Calculated properties

- InGaZnO₄ in the amorphous state, Ga atom (bonded to 4 O; 2.70 Å from the defect) at interstitial H (charge -1; as a hydroxyl; nearest metals Zn at 2.3 Å, Zn at 2.5 Å, Ga at 2.6 Å, Zn at 2.6 Å and Ga at 2.7 Å): LAK on r2SCAN geometries (remark: such values missed their lab check; a learned potential made the glass; metals trap two of the electrons, and in HSE06 such forms are almost never as stable as charge +1) gallium-71 quadrupolar coupling C_Q 17.1 MHz